First-principles data

crystal & space group & case & method & remark & result & experiment \\
\hline
C14 Be2W & P63/mmc & neutral Be-on-W antisite, 36-atom cell & LDA & - & N(E) within ~0.4 eV of E$_F$ 0.276 states/eV per atom & - \\
W2RuAl5 & P4/mmm & Ge substituting for Al (next to 8 Al and 4 W), 1 in 20 & HSE & - & N(E) within ~0.4 eV of E$_F$ 0.411 states/eV per atom & - \\
cubic Ir$_7$Ta & Fm$\bar{3}$m, cubic & neutral tantalum-on-iridium antisite defect (Ta$_{\mathrm{Ir}}$) (next to 12 Ir), supercell size: 32 atoms & HSE & - & N(E) within ~0.4 eV of E$_F$ 0.549 states/eV per atom & - \\
orthorhombic AuNi$_3$Zr$_8$ & C222, orthorhombic & platinum-for-nickel substitution (Pt$_{\mathrm{Ni}}$) (site 1 of 3), 1-in-9 replacement & OFR2 & - & N(E) within ~0.4 eV of E$_F$ 1.204 states/eV per atom & - \\
tetragonal ZnAg$_4$Pd$_5$ & P4/mmm, tetragonal & - & r²SCAN & - & N(E) within ~0.4 eV of E$_F$ 0.403 states/eV per atom & - \\
tetragonal Pd$_2$PtMg & P4/mmm, tetragonal & lithium-for-palladium substitution (Li$_{\mathrm{Pd}}$), 1-in-16 replacement & r²SCAN & - & N(E) within ~0.4 eV of E$_F$ 0.700 states/eV per atom & - \\
triclinic Sn$_3$TiS$_5$Se$_3$ & P1, triclinic & neutral sulfur vacancy defect (Vac$_{\mathrm{S}}$) (site 3 of 5), supercell size: 24 atoms & optB88-vdW & - & N(E) within ~0.4 eV of E$_F$ 0.226 states/eV per atom & - \\
orthorhombic Ga$_3$Zr$_2$Mg$_3$ & Pmmm, orthorhombic & lithium-for-magnesium substitution (Li$_{\mathrm{Mg}}$) (site 1 of 3), 1-in-12 replacement & LDA & - & N(E) within ~0.4 eV of E$_F$ 0.358 states/eV per atom & - \\
trigonal AlCr$_8$Ta$_2$Hf & P3m1, trigonal & niobium-for-tantalum substitution (Nb$_{\mathrm{Ta}}$) (next to 12 Cr, 3 Hf and 1 Ta), 1-in-6 replacement & HSE & - & N(E) within ~0.4 eV of E$_F$ 0.480 states/eV per atom & - \\
tetragonal Zr$_2$Si & I4/mcm, tetragonal & sodium-for-silicon substitution (Na$_{\mathrm{Si}}$), 1-in-8 replacement & WC & - & N(E) within ~0.4 eV of E$_F$ 0.693 states/eV per atom & - \\
Zr10Ga6N & P-31m & - & r2SCAN+D3(BJ) & - & N(E) within ~0.4 eV of E$_F$ 0.750 states/eV per atom & - \\
TiMn2Cd & P4/mmm & - & r2SCAN-L & doubtful & N(E) within ~0.4 eV of E$_F$ 0.740 states/eV per atom; spin polarisation near the Fermi level -74.17 %; largest atomic spin magnetic moment 2.758 Bohr magnetons & - \\
tetragonal MgCaSr$_{14}$ & P4/mmm, tetragonal & neutral calcium-on-strontium antisite defect (Ca$_{\mathrm{Sr}}$) (site 3 of 5), supercell size: 32 atoms & GGA-PBEsol & - & N(E) within ~0.4 eV of E$_F$ 1.310 states/eV per atom & - \\
tetragonal BiZr & P4/nmm, tetragonal & neutral bismuth self-interstitial (Bi$_{\mathrm{i}}$), supercell size: 32 atoms & optB88-vdW & - & N(E) within ~0.4 eV of E$_F$ 0.638 states/eV per atom & - \\
monoclinic Pd$_5$Pt$_5$Fe$_2$ & C2/m, monoclinic & copper-for-palladium substitution (Cu$_{\mathrm{Pd}}$) (next to 2 Fe, 4 Pd and 6 Pt), 1-in-15 replacement & GGA-PBEsol & - & N(E) within ~0.4 eV of E$_F$ 0.950 states/eV per atom; spin polarisation near the Fermi level -11.26 %; total magnetic moment per cell 26.25 Bohr magnetons; largest atomic spin magnetic moment 3.240 Bohr magnetons & - \\
hexagonal BiAgBa & P$\bar{6}$m2, hexagonal & arsenic-for-bismuth substitution (As$_{\mathrm{Bi}}$), dopant: As, 25% & GGA-PBEsol & - & N(E) within ~0.4 eV of E$_F$ 0.229 states/eV per atom & - \\
L12 PtFe$_3$ & Pm$\bar{3}$m, cubic & - & HISS & doubtful: the cells may be in different spin or electronic states, so their differences needn't come from the stated change & N(E) within ~0.4 eV of E$_F$ 0.629 states/eV per atom; spin polarisation near the Fermi level -73.53 %; largest atomic spin magnetic moment 3.350 Bohr magnetons & ordered moment 2.7 μB (Cu3Au type, for Fe, 4.2 K, atomically ordered) \\
Ti3SiO & Cmcm & - & vdW-DF3-opt2 & - & N(E) within ~0.4 eV of E$_F$ 0.524 states/eV per atom & - \\
tetragonal WTa$_2$ZrC$_4$ & I$\bar{4}$m2, tetragonal & neutral tungsten vacancy defect (Vac$_{\mathrm{W}}$), supercell size: 32 atoms & vdW-DF2 & - & N(E) within ~0.4 eV of E$_F$ 0.314 states/eV per atom & - \\
monoclinic Zn$_2$Sn$_2$PBiSb$_2$ & C2, monoclinic & - & r²SCAN & - & N(E) within ~0.4 eV of E$_F$ 0.037 states/eV per atom & - \\
trigonal TaSnTiSe$_6$ & P3m1, trigonal & indium-for-tin substitution (In$_{\mathrm{Sn}}$), 1-in-4 replacement & optB88-vdW & - & N(E) within ~0.4 eV of E$_F$ 0.424 states/eV per atom & - \\
Ta5MoMn2Ga4C4 & P3m1 & middle pair & GGA-PBEsol & - & N(E) within ~0.4 eV of E$_F$ 0.496 states/eV per atom; spin polarisation near the Fermi level -5.31 %; total magnetic moment per cell 4.593 Bohr magnetons; largest atomic spin magnetic moment 1.168 Bohr magnetons & - \\
L12 NbRu3 & Pm-3m & Ge substituting for Nb, 12.5% Ge & GGA-PBEsol & - & N(E) within ~0.4 eV of E$_F$ 1.095 states/eV per atom & - \\
T′-CuLa$_2$O$_4$ & I4/mmm, tetragonal & tellurium-for-copper substitution (Te$_{\mathrm{Cu}}$), 1-in-5 replacement & HSE & doubtful: the average over energy may be far from the value at the Fermi level itself, and can even change the other way & N(E) within ~0.4 eV of E$_F$ 0.089 states/eV per atom & - \\
monoclinic V$_2$Cu$_2$MgO$_8$ & C2/m, monoclinic & niobium-for-vanadium substitution (Nb$_{\mathrm{V}}$), 1-in-4 replacement & r²SCAN & not the ground state & N(E) within ~0.4 eV of E$_F$ 0.044 states/eV per atom; spin polarisation near the Fermi level -58.76 %; total magnetic moment per cell 4 Bohr magnetons; largest atomic spin magnetic moment 0.616 Bohr magnetons & - \\
tetragonal Mo$_4$Ta & I4/mmm, tetragonal & niobium-for-molybdenum substitution (Nb$_{\mathrm{Mo}}$) (8-fold site), 1-in-20 replacement & r2SCAN+rVV10 & doubtful: the average over energy may be far from the value at the Fermi level itself, and can even change the other way & N(E) within ~0.4 eV of E$_F$ 0.432 states/eV per atom & - \\
tetragonal CuPt$_2$Y & P4/mmm, tetragonal & - & LDA & - & N(E) within ~0.4 eV of E$_F$ 0.169 states/eV per atom & - \\
Ti2TaMo2 & R-3m & neutral Mo-on-Ta antisite, 35-atom cell & r²SCAN & - & N(E) within ~0.4 eV of E$_F$ 1.044 states/eV per atom & - \\
trigonal TiWSiC$_3$ & P3m1, trigonal & - & LDA & - & N(E) within ~0.4 eV of E$_F$ 0.392 states/eV per atom & - \\
Ta3WCu4Al4 & Cm & neutral Cu-on-Al antisite (next to 2 Al, 4 Cu and 6 Ta), 36-atom cell & HSE & doubtful: the average over energy may be far from the value at the Fermi level itself, and can even change the other way & N(E) within ~0.4 eV of E$_F$ 0.340 states/eV per atom & - \\
tetragonal GaPtSi & P4/nmm, tetragonal & neutral platinum-on-silicon antisite defect (Pt$_{\mathrm{Si}}$), supercell size: 24 atoms & GGA-PBEsol & - & N(E) within ~0.4 eV of E$_F$ 0.375 states/eV per atom & - \\
orthorhombic Bi$_2$NiO$_6$ & Pnnm, orthorhombic & neutral oxygen vacancy defect (Vac$_{\mathrm{O}}$) (site 2 of 2), supercell size: 36 atoms & HSE & - & N(E) within ~0.4 eV of E$_F$ 0.079 states/eV per atom; spin polarisation near the Fermi level 48.03 %; total magnetic moment per cell 1.997 Bohr magnetons; largest atomic spin magnetic moment 0.862 Bohr magnetons & - \\